Computed values

RPA@PBEsol predicts that RhNi2Sn (P4/mmm) (remark: doubtful: it includes the strain energy of another functional's geometry) has an energy of formation of -0.24 eV per atom.